Calculated properties

Compound	Space group	System	Theory	Cell volume per atom [Å³ per atom]
BaOsF6	R-3m	at 10 GPa	SevenNet-l3i5 (machine-learned potential)	13.5